| Formula | System | Theory | Remark | Energy difference ΔE with respect to C at the surface adsorption site [eV] |
|---|---|---|---|---|
| C_i in the subsurface of the TiN(100) face | 1.4 C atoms/nm², most stable site 2.15 to 4.3 Å deep | r2SCAN+rVV10 on rescaled rev-vdW-DF2 geometries | the same calculation in rev-vdW-DF2 missed its lab check on pure metals; a host atom moved far off its site; reference state: run without spin, though it may be magnetic | 2.69 |